Ga₄Sb₃Bi (P4̄3m), +0.8% biaxial strain parallel to (001) by PET-OMAD-S (machine-learned potential) => energy relative to the unstrained structure 0.713 meV per atom, average of the two in-plane principal stresses (tension taken as positive) 0.489 GPa
GaInSeTe (R3m), under biaxial strain of -3% in the (0001) plane, other dimensions fixed by DFT-LDA => energy relative to the unstrained structure 15.97 meV per atom, average of the two in-plane principal stresses (tension taken as positive) -3.183 GPa
HfZnF₆ (Fm3̄m), under biaxial strain of -3.6% in the (110) plane, other dimensions fixed by PET-OMat-S (machine-learned potential) => energy relative to the unstrained structure 28.23 meV per atom, average of the two in-plane principal stresses (tension taken as positive) -8.246 GPa
MoWGe₂Si₂ (Cm), +1.2% biaxial strain parallel to (010) by PET-OMAD-S (machine-learned potential) => energy relative to the unstrained structure 5.217 meV per atom, average of the two in-plane principal stresses (tension taken as positive) 4.800 GPa
ordered AlTe₀.₅Se₀.₅ (P6̄m2), +3% [112̄0]/[0001] shear strain by PBEsol+D3 (remark: doubtful: it includes the strain energy of another functional's geometry) => energy relative to the unstrained structure 0.771 meV per atom
cubic TiBaO₃, +2% strain along [001], no Poisson relaxation by MACE-MPA-0 (machine-learned potential) => energy relative to the unstrained structure 4.338 meV per atom, uniaxial normal stress (compression negative) 5.112 GPa
ordered CdS₀.₇₅Se₀.₂₅ (Pmm2), +1.6% biaxial strain parallel to (001) by MACE-MPA-0 (machine-learned potential) => energy relative to the unstrained structure 1.423 meV per atom, average of the two in-plane principal stresses (tension taken as positive) 0.512 GPa
In₃BiO₆ (R3), +1% axial strain in the [112̄0] direction by GGA-PBE => energy relative to the unstrained structure 0.591 meV per atom, uniaxial normal stress (compression negative) 1.449 GPa
ordered W₀.₂₅Mo₀.₇₅O₃, 2D sheet, uniaxially strained in-plane by +2%, normal to a shortest lattice vector by GGA-PBEsol => energy relative to the unstrained structure 3.612 meV per atom, uniaxial stress (tension positive) 3.869 N/m
tetradymite-type Sb₂SeTe₂, -0.8% biaxial strain parallel to (0001) by PBE+D3(BJ) => energy relative to the unstrained structure 0.973 meV per atom, average of the two in-plane principal stresses (tension taken as positive) -0.648 GPa
Ga₄InYN₆ (Cm), under biaxial strain of +3.6% in the (010) plane, other dimensions fixed by GGA-PBE => energy relative to the unstrained structure 33.09 meV per atom, average of the two in-plane principal stresses (tension taken as positive) 10.41 GPa
ZnMg₂CdO₄ (Amm2), -1.2% biaxial strain parallel to (001) by PET-OMAD-S (machine-learned potential) => energy relative to the unstrained structure 2.178 meV per atom, average of the two in-plane principal stresses (tension taken as positive) -2.151 GPa
CuPt-ordered Ga₀.₅Al₀.₅As, +1.2% axial strain in the [0001] direction by GGA-PBE => energy relative to the unstrained structure 1.223 meV per atom, uniaxial normal stress (compression negative) 1.435 GPa
Cs4SnPI3 (P-6m2), +1.5% uniaxial strain along [0001], other dimensions held by SevenNet-l3i5+D3(BJ) (machine-learned potential) => energy relative to the unstrained structure 1.188 meV per atom, uniaxial normal stress (compression negative) 0.453 GPa
In₂Ag₂SSe₃ (C2), -2.25% strain along [100], no Poisson relaxation by GGA-PBE => energy relative to the unstrained structure 2.704 meV per atom, uniaxial normal stress (compression negative) -1.312 GPa
CuNiPtMo₉ (P4mm), +1.6% biaxial strain parallel to (001) by MACE-MPA-0 (machine-learned potential) => energy relative to the unstrained structure 2.913 meV per atom, average of the two in-plane principal stresses (tension taken as positive) 1.806 GPa
ordered W₀.₂₅Mo₀.₇₅Se₂ (Pmm2), under biaxial strain of -3.6% in the (010) plane, other dimensions fixed by GFN1-xTB (tight binding) (remark: doubtful: it relaxed to a cell whose proportions differ from the given one's by over 8%) => energy relative to the unstrained structure 28.41 meV per atom, average of the two in-plane principal stresses (tension taken as positive) -6.841 GPa
zinc-blende CdSe (F4̄3m), +3% strain along [001], no Poisson relaxation by vdW-DF-C09 => energy relative to the unstrained structure 5.004 meV per atom, uniaxial normal stress (compression negative) 1.839 GPa
ordered Si₀.₅Ge₀.₂₅Sn₀.₂₅ (R3m), +4.5% [112̄0]/[0001] shear strain by GFN1-xTB (tight binding) => energy relative to the unstrained structure 4.033 meV per atom, stress in shear 1.133 GPa
NiCoFe₂ (P4/mmm), under biaxial strain of -2.25% in the (001) plane, other dimensions fixed by PET-OMat-S (machine-learned potential) => energy relative to the unstrained structure 10.08 meV per atom, average of the two in-plane principal stresses (tension taken as positive) -4.162 GPa
Rb2CdHfSe4 (P-6m2), +0.75% biaxial strain in the (0001) plane by PET-OMAD-S (machine-learned potential) => energy relative to the unstrained structure 0.709 meV per atom, average of the two in-plane principal stresses (tension taken as positive) 0.452 GPa
rhombohedral Bi (R3̄m), +4.5% [11̄00]/[0001] shear strain by revPBE+D3(BJ) => energy relative to the unstrained structure 6.078 meV per atom, stress in shear 1.225 GPa
In₈CuAg₃ (C222), -3% biaxial strain parallel to (001) by PET-MAD-S 1.6 (machine-learned potential) => energy relative to the unstrained structure 11.40 meV per atom, average of the two in-plane principal stresses (tension taken as positive) -2.878 GPa
ordered NbAs₀.₅P₀.₅ (Pc), +0.5% axial strain in the [010] direction by GGA-PBE => energy relative to the unstrained structure 0.390 meV per atom, uniaxial normal stress (compression negative) 1.611 GPa
YTlOSe (Pmm2), -0.8% biaxial strain in the (010) plane by PET-MAD-S 1.6 (machine-learned potential) (remark: doubtful: it relaxed to a cell whose proportions differ from the given one's by over 8%) => energy relative to the unstrained structure 0.442 meV per atom, average of the two in-plane principal stresses (tension taken as positive) -0.361 GPa
ordered Sc₀.₈In₀.₂N (R3̄m), -0.8% biaxial strain parallel to (0001) by MACE-MPA-0 (machine-learned potential) => energy relative to the unstrained structure 2.217 meV per atom, average of the two in-plane principal stresses (tension taken as positive) -3.790 GPa
NaHZnP₂O₇ (P1̄), -1.5% axial strain in the [100] direction by GGA-PBE => energy relative to the unstrained structure 0.586 meV per atom, uniaxial normal stress (compression negative) -0.982 GPa
NbFeSr₂O₆ (P4/mmm), under biaxial strain of +4.5% in the (110) plane, other dimensions fixed by MACE-MPA-0 (machine-learned potential) => energy relative to the unstrained structure 50.95 meV per atom, average of the two in-plane principal stresses (tension taken as positive) 12.49 GPa
ordered W₀.₅Mo₀.₅ (Cmmm), +1.5% axial strain in the [001] direction by LAK (remark: doubtful) => energy relative to the unstrained structure 3.969 meV per atom
WO3 (P4/nmm), +1.5% shear strain between [001] and [110] by PET-OMat-S (machine-learned potential) => energy relative to the unstrained structure 0.933 meV per atom, stress in shear 1.046 GPa
Ta₂RuFePb₄O₁₂ (I4/mmm), -3% axial strain in the [100] direction by MACE-MPA-0 (machine-learned potential) => energy relative to the unstrained structure 6.757 meV per atom, uniaxial normal stress (compression negative) -5.449 GPa
H₁₂CuSnN₂O₆ (P1̄), -1.5% biaxial strain parallel to (100) by PET-OMat-S+D3(BJ) (machine-learned potential) => energy relative to the unstrained structure 1.112 meV per atom, average of the two in-plane principal stresses (tension taken as positive) -1.553 GPa